heavily doped CdTe (F-43m) with 6.25% substitution of Te by P ([P] = 9.0×10²⁰ cm⁻³), ordered doping with neutral centers, lattice parameters constrained to undoped r2SCAN+rVV10 values, excluding spin-orbit coupling | LAK on r2SCAN geometries (remark: not checked against measurements) | band velocity relative to the undoped band's (corrected for the array's band folding, at the Fermi surface): 0.98 | spectral weight kept by the unfolded band (at the Fermi surface): 90 % | share of the band on P (at the Fermi surface): 8.5 % | share of the band on the replaced atom before doping (at the Fermi surface): 5.2 %
HfO2 (amorphous) contacted on both sides by Ti3AlC(001), Al atom (bonded to 1 N at 2.07 Å and 5 Ti at 2.65 to 3.00 Å; bonded to the added N; in the electrode's outer plane) at interstitial N (0.3 Å outside the electrode's outer plane) in a stack | r2SCAN ΔSCF (remark: atoms' shifts narrowly missed their lab check; one small model of the interface; the stack's own moments are left out; the frozen core made Al's shifts 12% off in test molecules) | core-level Al 2p binding-energy shift (relative to the mean line inside the electrode without the defect): 0.10 eV
4-layer MoSe2 slab with the stacking sequence AbA/BcB/CaC/BcB, stacking listed bottom to top, anions in uppercase | rev-vdW-DF2 (remark: not checked against measurements; sensitive to the choice of valence shells) | interlayer binding energy (per interface): 22.61 meV/Å²
diamond cubic Si (Fd-3m, no. 227), barium substitutional, 1E20 defects/cm3, defect charge +1 e, 1 unpaired e⁻, Ba relaxed away from the ideal site, free-carrier scattering not included | r2SCAN + T-matrix and Boltzmann transport (remark: this method missed its lab check on dopants that give free carriers; leaves out scattering by the defect's spin or reorientation; rough, as an atom is too loosely held to be harmonic) | lattice thermal conductivity at 200 K: 44.8 W/(m K) | lattice thermal conductivity at 400 K: 32.6 W/(m K) | lattice thermal conductivity at 600 K: 26.2 W/(m K)
hcp Co, vanadium substitutional next to a lattice vacancy, in the lowest-energy configuration along its migration path | DFT-PBEsol (remark: a rival form or path lies close; the same calculation in RPBE missed its lab check) | relaxation volume: -2.9 Å³
an SnS-type monolayer of Ge2STe (Ge and S above, Ge and Te below), in a form with no polar shift, on its own relaxed lattice | r2SCAN+rVV10 (remark: not checked against measurements; the gap closes away from the polar form, so it's sensitive to the k-mesh) | energy relative to the polar form: 220.67 meV per 4-atom cell
amorphous In-Zn oxide (In:Zn = 5:1), Zn atom (bonded to 5 O; to 4 O without the defect; 3.37 Å from the defect) at an O vacancy holding two H (charge 0; as two H on metals; the missing O was bonded to 3 In; nearest metals In at 1.8 Å, In at 2.3 Å, In at 2.4 Å, In at 3.1 Å and In at 3.3 Å) | DFT-r2SCAN (remark: such values missed their lab check; a learned potential made the glass) | quadrupole coupling C_Q of ⁶⁷Zn: 28.2 MHz | field-gradient asymmetry η: 0.17
NbAl3 (I4/mmm), Rh on Nb's site, rich limits set by the pure elements or spontaneous vacancies, ignoring other compounds | RPBE on r2SCAN geometries (remark: not checked against measurements) | solution energy (Nb-rich, Rh from bulk Rh): 0.08 eV | solution energy (Al-rich, Rh from bulk Rh): -1.60 eV